First-principles data

[PET-OMat-S (machine-learned potential)] Cd2PbSSe2 (P3m1, no. 156): softest optical mode frequency at q = 0 (negative if unstable) = -36.43 1/cm
[GGA-PBEsol] CuS2Y (P3m1, no. 156): softest optical mode frequency at q = 0 (negative if unstable) = 95.51 1/cm, mean electronic dielectric constant ε_∞ = 9.109, directionally averaged long-wavelength refractive index = 3.018
[SevenNet-0+D3(BJ) (machine-learned potential)] Zn2AlNO2 (Cmc21): softest optical mode frequency at q = 0 (negative if unstable) = 110.2 1/cm
[SevenNet-l3i5 (machine-learned potential)] BaSrIn4O8 (P-31m): softest optical mode frequency at q = 0 (negative if unstable) = -145.8 1/cm
[GGA-PBEsol] InWN3 (Pmc21): softest optical mode frequency at q = 0 (negative if unstable) = 36.40 1/cm, strong-absorption onset (α = 10 μm⁻¹) = 1.860 eV, R(589 nm) = 43.73 %, real refractive index (589 nm) = 4.664, Im(ñ) at 589 nm = 1.037, real refractive index (193 nm) = 2.188
[r2SCAN+D3(BJ)] CO2 (carbon dioxide) (P42/mnm, no. 136), at 3 GPa: softest optical mode frequency at q = 0 (negative if unstable) = 138.6 1/cm
[r2SCAN meta-GGA] Hg2SSeTl4 (P2/m, no. 10): softest optical mode frequency at q = 0 (negative if unstable) = -27.55 1/cm
[GGA-PBEsol] In3Sr (Pm-3m, no. 221): softest optical mode frequency at q = 0 (negative if unstable) = 60.81 1/cm
[GGA-PBEsol] CoGa5U (P4/mmm, no. 123), +3% uniaxial strain along [001], other dimensions held: softest optical mode frequency at q = 0 (negative if unstable) = 103.8 1/cm
[SevenNet-l3i5 (machine-learned potential)] V2C (P-3m1), on the lattice of Ta2C: softest optical mode frequency at q = 0 (negative if unstable) = 185.1 1/cm
[GGA-PBEsol] NaNbO3 (Pm-3m): softest optical mode frequency at q = 0 (negative if unstable) = -171.0 1/cm
[SevenNet-0 (machine-learned potential)] Ge4NiOsY2 (Amm2, no. 38) (remark: doubtful: it relaxed to a cell whose proportions differ from the given one's by over 8%): softest optical mode frequency at q = 0 (negative if unstable) = -43.75 1/cm